Computed values

With r2SCAN+SOC, we obtain for Pb substituting for Bi (Pb_Bi) in cubic PtBiSe (P213, No. 198) (sublattice concentration 1/8) a D(E) averaged from about 0.4 eV below to about 0.4 eV above EF of 0.427 states/eV per atom.
With HSE06, we obtain for Mg substituting for Mn (next to 6 Al and 6 Mn) in γ2-Mn5Al8 (R3m) (1 in 10) (remark: doubtful: it includes the strain energy of another functional's geometry) an energy of substitution of -0.1 eV.
Calculations on In substituting for Al (In_Al) (next to 3 Al and 5 Au) in orthorhombic Sr2Au5Al5 (Pmmm, No. 47) (sublattice concentration 1/10) with TPSS yield a D(E) averaged from about 0.4 eV below to about 0.4 eV above EF of 0.376 states/eV per atom.
Calculations on monoclinic BaSr2Te2S (C2/c, No. 15) with HSE06 yield a mean separation ⟨d⟩ between sulfur and its 6 closest neighbors of 3.206 angstrom and a mean separation ⟨d⟩ between tellurium and its 6 closest neighbors of 3.365 angstrom.
In the lab, Si0.5Ge0.5 (alloy, amorphous) shows an optical gap of 1.45 eV (film, hydrogenated a-Si,Ge:H, about 50 at.% Ge, glow discharge, Tauc plot). With MS-PBEl, we obtain for SiGe (R3) a theoretical largest spacing between adjacent energy levels near the Fermi level of 0.742 eV and a theoretical gap between the highest occupied and lowest unoccupied levels of 0.742 eV.
Calculations on Hg substituting for Ag (Hg_Ag) in chalcopyrite silver aluminum sulfide (I-42d, No. 122) (sublattice concentration 1/8) with PET-OMAD-S (machine-learned potential) yield an energy of substitution of 0.8 eV.
With PBEsol, we obtain for the (11-20) surface plane of trigonal CoAs2O6 (P-31m, No. 162) (film thickness 9.6 Å) (remark: not the ground state) a largest on-site spin moment of 2.554 μB.
Calculations on trigonal BaCaAg2As2 (P-3m1, No. 164) with r2SCAN+D3(BJ) (remark: doubtful: it includes the strain energy of another functional's geometry) yield an E_f of -0.9 eV per atom.
With optB88-vdW, we obtain for tetragonal MgHfPt14 (P4/mmm, No. 123) a D(E) averaged from about 0.4 eV below to about 0.4 eV above EF of 1.088 states/eV per atom.
Calculations on monoclinic PdFe4Pt2 (Cm, No. 8) with r2SCAN yield a D(E) averaged from about 0.4 eV below to about 0.4 eV above EF of 0.638 states/eV per atom, a spin polarization near the Fermi level of -58.28 % and a largest on-site spin moment of 3.122 μB.
Calculations on cubic Ti3Fe (Pm-3n, No. 223) with PBEsol yield an atomic volume of 14 Å³ per atom.
Calculations on the (010) surface plane of orthorhombic ZrTiGe2O8 (Cmm2, No. 35) (film thickness 9.8 Å) with PBEsol yield a theoretical min. direct gap of 1.266 eV.
Calculations on the (010) surface of SrY2Ni4Ga2 (C2/m) (4.1 Å film) with r2SCAN yield an E_vac − EF of 2.7 eV.
With HSE06, we obtain for Hf substituting for Nb (4-fold site) in Nb5Si3 (Fmmm) (1 in 20) an energy of substitution of 0.1 eV.
Calculations on cubic SrCaScCuO6 (F-43m, No. 216) with SevenNet-0 (machine-learned potential) yield an atomic volume of 12 Å³ per atom.
With r2SCAN, we obtain for the neutral Nb vacancy (V_Nb) (site 2 of 2) in monoclinic HfNb2TiO8 (Pm, No. 6) (24-atom supercell) an average nearest-neighbor outward relaxation at the defect site of 0.483 angstrom and a greatest distance moved by any host atom of 2.885 angstrom.